Computed values

Q: What does r²SCAN give for tetragonal ZrMnRh4Zn2 (P4/mmm)?
A: The occupation n_3d per Zn atom is 10 and the DOS-weighted average of E − EF over occupied Zn 3d states is -6.89 eV.

Task: estimate the r2SCAN+rVV10 result for rhombohedral SrLaAsSe (R3m).
Answer: bulk modulus B 56 GPa